Compound, Space group, System, experimental value, Theory, Remark, Result
orthorhombic MnRu2Se5, Pmn21, -, -, r²SCAN+rVV10, -, formation energy from the elements -0.6 eV per atom
monoclinic Mn2TiO6, P21, -, -, r²SCAN+U, -, altermagnetic (AM) stabilisation energy ΔE = min(E_non-AM) − min(E_AM) -0.7 meV per magnetic atom
cubic Ti2SiN4, Fd-3m, -, -, HSE06 hybrid DFT, -, calculated electronic band gap 0.2 eV
orthorhombic PdGaF7, Immm, -, -, r²SCAN+rVV10, -, formation energy from the elements -1.8 eV per atom
triclinic Pd3InAs3, P1, -, -, r²SCAN+rVV10, -, formation energy from the elements -0.3 eV per atom
TeSe2, Ama2, "light: 520, lifetime: 1, gap: HSE06, bands: semilocal", -, "a photovoltaic cell's simulation (drift-diffusion, with HSE06's gap and AMSET on r²SCAN's bands)", -, η_PV (520 nm laser illumination) 46.3 %; open-circuit photovoltage under laser excitation at 520 nm 1.29 V; short-circuit current density J_sc normalized to laser irradiance at 520 nm 418 mA/W; FF under 520 nm laser irradiation 86 %
tetragonal LaGaO2, P4/nmm, -, -, r2SCAN meta-GGA, -, D_calc 5.82 g/cm³; energy above the lowest-energy combination of other phases 212 meV atom⁻¹; cohesive energy 5.69 eV per atom; electronic density of states at the Fermi level N(E_F) 0.10 per eV per atom
triclinic Mn3FeAl11, P1, -, -, r2SCAN meta-GGA, -, average volume per atom 14 Å³/atom
rhombohedral CuVO3(01-15) surface, R3c, -, -, r2SCAN meta-GGA, may be polar, surface energy σ 0.6 J/m2
monoclinic AlNbIrTe5, P21/m, -, -, r²SCAN+rVV10, -, D_calc 6.97 g/cm³; energy above the lowest-energy combination of other phases 49 meV atom⁻¹; cohesive energy 4.29 eV per atom; electronic density of states at the Fermi level N(E_F) 0.20 per eV per atom
Rh2SbTe6, C2/m, no spin, -, r²SCAN+rVV10, -, average volume per atom 26 Å³/atom
cubic NaFePd6(100) surface, Fm-3m, -, -, r2SCAN meta-GGA, -, surface energy σ 1.4 J/m2
monoclinic Sc3B4C, C2/m, -, -, "a learned potential, on a structure that the potential relaxed and DFT didn't", -, "MLIP-relaxed volume (no DFT relaxation) 10.46 Å³/atom; MLIP formation energy (MLIP-relaxed structure, no DFT relaxation) -0.782 eV per atom; MLIP energy above competing phases (MLIP-relaxed structure, no DFT relaxation) 40 meV atom⁻¹"
monoclinic RbSc3In3(NO2)F20, Pm, -, -, HSE06 hybrid DFT, -, calculated electronic band gap 5.1 eV
MgBeS2, Pmn21, -, -, r²SCAN+rVV10, -, D_calc 2.49 g/cm³; energy above the lowest-energy combination of other phases 38 meV atom⁻¹; cohesive energy 4.39 eV per atom
monoclinic AgMo(PO4)F2, P21/c, -, -, r²SCAN+rVV10, -, D_calc 4.94 g/cm³; energy above the lowest-energy combination of other phases 88 meV atom⁻¹; cohesive energy 4.95 eV per atom
monoclinic Cd3Cr9TeS15, Pm, -, -, HSE06 hybrid DFT, -, largest local moment 3.37 μB; spontaneous magnetization 0.59 T; FM stabilisation energy against the most favourable competing order 4 meV per magnetic atom
monoclinic CuIn2Si2N5, C2, -, -, r2SCAN meta-GGA, -, D_calc 5.48 g/cm³; energy above the lowest-energy combination of other phases 103 meV atom⁻¹; cohesive energy 4.73 eV per atom
orthorhombic GeSi2O2, P2221, -, -, r2SCAN meta-GGA, -, magnetic moment per atom 0.0 μ_B/atom
tetragonal Li3La2V4O12, P42/mmc, "double counting: following, bands: pbesol, kelvin: 600", -, "PBEsol+DMFT at 600 K, paramagnetic", -, calculated paramagnetic-phase band gap from dynamical mean-field theory 0.0 eV; effective mass enhancement from dynamical mean-field theory 1.93; coefficient of the T-linear electronic heat capacity per formula unit in DMFT 50.3 mJ/(mol K²); largest long-lived local moment along one axis in paramagnetic DMFT 0.64 μB; largest equal-time local moment along one axis in DMFT 1.65 μB
orthorhombic MoFeC, Pna21, -, -, r2SCAN meta-GGA, -, formation energy from the elements 0.1 eV per atom
MgZnBeO3, P61, -, -, r2SCAN meta-GGA, -, average volume per atom 10 Å³/atom
monoclinic La2FeRhTe6, P21/c, -, -, r²SCAN+rVV10, -, largest local moment 3.18 μB; spontaneous magnetization 0.14 T; abs(P(E_F)) 47 %; FM stabilisation energy against the most favourable competing order 5 meV per magnetic atom
monoclinic Al2SiO5(10-1) surface, C2/c, -, -, r2SCAN meta-GGA, -, surface energy σ 1.6 J/m2
tetragonal Th2AsON, I-4m2, -, -, r²SCAN+rVV10, -, magnetic moment per atom 0.0 μ_B/atom
monoclinic Ni2Rh2O5, C2/c, -, -, r²SCAN+U, -, magnetic moment per atom 0.0 μ_B/atom
hexagonal mercury(II) oxide, -, -, "formation enthalpy = -21.4 kcal/mol (hexagonal, 298 K)", r²SCAN+rVV10, -, formation energy from the elements -0.4 eV per atom
monoclinic VSe5, C2, "double counting: following, bands: r2scan, kelvin: 600", -, "r²SCAN+DMFT at 600 K, paramagnetic", -, largest long-lived local moment along one axis in paramagnetic DMFT 1.22 μB; largest equal-time local moment along one axis in DMFT 1.92 μB
triclinic AuScO, P-1, -, -, r2SCAN meta-GGA, -, average volume per atom 15 Å³/atom
monoclinic BeGe2Sb2, C2/m, -, -, r2SCAN meta-GGA, -, formation energy from the elements 0.0 eV per atom
triclinic BaCu3NbO5, P-1, -, -, HSE06 hybrid DFT, -, calculated minimum vertical gap between the valence and conduction bands 2.05 eV; D_calc 5.81 g/cm³
SnSF2, I-4, -, -, r²SCAN+rVV10, -, average volume per atom 18 Å³/atom